According to optB88-vdW//rev-vdW-DF2, cyclo[CH(SiI₃)CHCHCHCH]* → cyclo[CH(SiI₂)CHCHCHCH]* + I* on Ni-terminated δ-Ni₂Si(100) (axes b < a < c) (remark: the same calculation in rev-vdW-DF2 missed its lab check) has a barrier height from the adsorbed reactant to the transition state of 0.06 eV and an apparent activation barrier, referenced to the gas-phase reactant of -2.57 eV.

At the r²SCAN+rVV10//rev-vdW-DF2 level, splitting of chemisorbed SiH₃CH₃ into adsorbed SiH₂CH₃ and a hydrogen adatom on Si-terminated C54-type TiSi₂(111) (remark: the same calculation in rev-vdW-DF2 missed its lab check; only an estimate, as no saddle converged) shows a barrier height from the adsorbed reactant to the transition state of 0.01 eV and an apparent activation barrier, referenced to the gas-phase reactant of -0.45 eV.

At the r²SCAN+rVV10//rev-vdW-DF2 level, Ir(CH₂CHCH₂)₂(ads) → Ir(CH₂CHCH₂)(CH₂CCH₂)(ads) + H(ads) on the Ir(111) surface (remark: the same calculation in rev-vdW-DF2 missed its lab check; the barrier may be far too high, as the path may not begin at the reactant's lowest pose) shows a barrier height from the adsorbed reactant to the transition state of 0.50 eV.

According to optB88-vdW//rev-vdW-DF2, the reaction CH2N* → CH2* + N* on Si-terminated tetragonal WSi2(112) (remark: the same calculation in rev-vdW-DF2 missed its lab check; the surface itself rearranges) has a barrier height from the adsorbed reactant to the transition state of 1.02 eV.

At the rev-vdW-DF2 level, transfer of the cyclo-C(CHCH₃)CHCHCHCH ligand from the Mo adatom of Mo(cyclo-C(CHCH₃)CHCHCHCH)* to the Mo(110) surface (remark: this method missed its lab check; the barrier may be far too high, as the path may not begin at the reactant's lowest pose) shows a barrier height from the adsorbed reactant to the transition state of 0.38 eV.

At the rev-vdW-DF2 level, *CH₂CH → *CH₂C + *H on the N/Ti-terminated TiN(100) facet (remark: this method missed its lab check) shows a barrier height from the adsorbed reactant to the transition state of 1.17 eV.

According to RPBE//rev-vdW-DF2, the reaction AlCl3* → AlCl2* + Cl* on Al-terminated θ-CuAl2(001) precovered with 15.7 Al per nm² (1.46 nm² cell) has a barrier height from the adsorbed reactant to the transition state of 0.21 eV, an apparent activation barrier, referenced to the gas-phase reactant of -0.75 eV and a ΔE_a,app (covered − clean), with gas-phase reference states of 0.12 eV.

At the rev-vdW-DF2 level, *Al(CH₃)₃Br → *Al(CH₃)₃ + *Br on the Al/Sc-terminated Al₃Sc(111) facet (remark: this method missed its lab check; an adsorbate has partly split) shows a barrier height from the adsorbed reactant to the transition state of 0.06 eV.

At the RPBE//rev-vdW-DF2 level, the reaction (Cp)* → CHCHCHCHCH* on Ni/Si-terminated NiSi(010) (axes b < a < c) (remark: the barrier may be too low, as DFT didn't follow the whole path) shows a barrier height from the adsorbed reactant to the transition state of 1.32 eV.

At the r²SCAN+rVV10//rev-vdW-DF2 level, HF* dissociation to F* and H* on the Al/Co-terminated CoAl(110) surface (remark: the same calculation in rev-vdW-DF2 missed its lab check; the slab's lower magnetic state isn't used) shows a barrier height from the adsorbed reactant to the transition state of 0.14 eV and an apparent activation barrier, referenced to the gas-phase reactant of -0.12 eV.

At the r²SCAN+rVV10//rev-vdW-DF2 level, the reaction Ta((CH3)3CN)(N(CH3)2)(NH3)* → Ta((CH3)3CN)(HN(CH3)2)(NH2)* on N-terminated ε-TaN(10-11) (remark: the same calculation in rev-vdW-DF2 missed its lab check) shows a barrier height from the adsorbed reactant to the transition state of 1.58 eV.

At the RPBE//rev-vdW-DF2 level, the reaction AlH2(acac)* → AlH(acac)* + H* on Al-terminated RuAl(100) (acac: acetylacetonate) shows a barrier height from the adsorbed reactant to the transition state of 0.62 eV and an apparent activation barrier, referenced to the gas-phase reactant of -0.82 eV.